Calculated properties

AuO3V (C2/m) was studied in r²SCAN+rVV10, where its net spin moment equals 0.00 μB/atom.
Ag2Sr3Te2 (R-3m) was studied in PBE, where its net spin moment equals 0.00 μB/atom.
CoF6LiRb2 (Fm-3m) was studied in r²SCAN+U, where its net spin moment equals 0.00 μB/atom.
Within HSE06, lithium bifluoride (Pmn2_1) is found to have a net spin moment of 0.00 μB/atom.
Within r2SCAN, CuRa2Zn (R3m) is found to have a net spin moment of 0.00 μB/atom.
HoMo6Se6S2 (R-3) was studied in r²SCAN+rVV10 (remark: 4f moments left out), where its net spin moment equals 0.00 μB/atom.
LuO4Pa (P4/mmm) was studied in r2SCAN, where its net spin moment equals 0.00 μB/atom.
Within r²SCAN+rVV10, HfSiTe4 (P2_1/m) is found to have a net spin moment of 0.00 μB/atom.
Ge2As2Te5 (P-3m1) was studied in r²SCAN+rVV10, where its net spin moment equals 0.00 μB/atom.
Within r²SCAN+rVV10, SnGe (F-43m) is found to have a net spin moment of 0.00 μB/atom.
Within r2SCAN, GeMoY (P4/nmm) is found to have a net spin moment of 0.13 μB/atom.
Within r²SCAN+rVV10, Li3YBr6 (C2/m) is found to have a net spin moment of 0.00 μB/atom.
KPt2Sn2 (P4/nmm) was studied in r²SCAN+rVV10, where its net spin moment equals 0.00 μB/atom.
AlNbTa6 (I2_12_12_1) was studied in r2SCAN, where its net spin moment equals 0.00 μB/atom.
Within rev-vdW-DF2, BrCCl3 (R3m) is found to have a net spin moment of 0.00 μB/atom.
Within r²SCAN+rVV10, Br5Cs3Hg (I4/mcm) is found to have a net spin moment of 0.00 μB/atom.
Within r²SCAN+rVV10, Pt4RbSi4 (I4/m) is found to have a net spin moment of 0.00 μB/atom.
Within r2SCAN, ClCs2N3 (P4/mmm) is found to have a net spin moment of 0.00 μB/atom.
Within r²SCAN+rVV10, NaRbTe (Pnma) is found to have a net spin moment of 0.00 μB/atom.
Within r2SCAN, Sr4Ga5Al3O16 (P1) is found to have a net spin moment of 0.00 μB/atom.
CaLaGaO4 (Pnma) was studied in r2SCAN, where its net spin moment equals 0.00 μB/atom.
Within PBE, AsHNiSc (P3m1) is found to have a net spin moment of 0.00 μB/atom.
SrAl2As2 (R-3m) was studied in r2SCAN, where its net spin moment equals 0.00 μB/atom.
Br5CsPb2 (Cmmm) was studied in HSE06+D3, where its net spin moment equals 0.00 μB/atom.